At the DD-r²SCANH with spin-orbit coupling level, PbHfCl₆ (space group P3̄1c) shows a DD-r2SCANH minimum direct gap minus fundamental gap of 0.21 eV.
According to DD-r²SCANH with spin-orbit coupling, Cs2GeI4 (space group Fmm2) has a DD-r2SCANH minimum direct gap minus fundamental gap of 0.00 eV.